crystal  symmetry  theory  result
orthorhombic BaCaCuGe2Si  Fmmm, orthorhombic  r²SCAN  Ge 4p orbital occupancy per atom 3.5; germanium 4p band centre (filled states only, Fermi level at zero) -2.54 eV; Si 3p orbital occupancy per atom 3.4; silicon 3p band centre (filled states only, Fermi level at zero) -2.83 eV
Be2SnGeAs4  I-4  r²SCAN  ratio of bulk modulus to shear modulus 1.40; longitudinal acoustic velocity 5.29 km s⁻¹; shear wave velocity 3.20 km s⁻¹; average sound velocity 3.54 km s⁻¹; Debye characteristic temperature 381 K; theoretical minimum κL 0.85 W/(m·K)
orthorhombic Pb4Pt2Sb2O13  Imm2, orthorhombic  r²SCAN  energy spacing of the two uppermost valence bands 0.72 eV
Na3NpZr2N6  C2/m  r2SCAN shifted to the HSE06 gap  long-wavelength index of refraction 2.66; electronic contribution to the dielectric constant 7.07; 589 nm refractive index 3.07; Δn(λ → ∞) 0.595; refractive-index anisotropy at 589 nm 0.728; direct absorption edge (α = 1 μm⁻¹) 2.06 eV